Calculated properties

compound	space group	method	total magnetic moment per atom [μB per atom]
Mn19Fe4C6	Imm2	PBE	0.54